Calculated properties

## Al2GaIn3Sb6 (Cm), -1.2% strain applied along the [100] axis
SevenNet-l3i5+D3(BJ) (machine-learned potential) results
mean atomic volume: 31.6 Å³/atom

## PdPtSi2 (Pmc21), -0.75% strain applied along the [010] axis
PBE results
first-shell Si bond distance (max.): 2.857 angstrom
average strain perpendicular to the loading direction: 0.275 %

## CoRuMoTi3 (P4mm), -0.5% equibiaxial strain in (001)
PBE results
mean atomic volume: 14.5 Å³/atom

## Cd4MgS5 (I-4m2)
PET-OMat-S (machine-learned potential) results
lowest zone-centre optic mode frequency (negative when imaginary): 43.45 cm^-1

## trigonal Cs3Sb2Cl9 (P321), 4 GPa
PBEsol results
orientationally averaged effective hole mass (harmonic average): 0.879 m_e

## AlGaAsSb (R3m)
PBE results
remark: without LO-TO splitting
ω_max(Γ): 310 cm^-1

## TiFeO3 (R3c), +2.4% uniaxial strain along [0001], other dimensions held
PBE results
magnetization M: 0.00 Bohr magnetons per atom

## Ga4PSb3 (Pmm2)
PBEsol results
theoretical density: 5.349 g cm⁻³
⟨d_NN⟩: 2.505 angstrom
cell length a: 4.201 angstrom
b: 8.413 angstrom
c-axis length: 5.930 angstrom
average nearest-neighbor distance at the 4-coordinate Ga site: 2.576 angstrom

## Al3B5N8 (Cm), +2% uniaxial strain along [100]
r²SCAN results
remark: doubtful
orientationally averaged effective hole mass (harmonic average): 0.770 m_e

## SnTiS4, 2D form, under an in-plane biaxial strain of -2.4%
PW91 results
calculated band gap E_g: 0.00 eV

## PbAl2SrO6 (P4/mmm), 2 GPa
LDA (VWN) results
mean density of states in a window of roughly ±0.2 eV centred on E_F: 0.541 states/eV per atom

## GaBN2 (Pmm2)
MACE-MPA-0+D3(BJ) (machine-learned potential) results
lowest zone-centre optic mode frequency (negative when imaginary): -56.71 cm^-1